Crystal & Symmetry & Method & Density of states within about 0.4 eV of the Fermi level [states/eV per atom] \\
\hline
W$_{3}$Te$_{4}$ & P6$_{3}$/m & HSEsol & 0.403 \\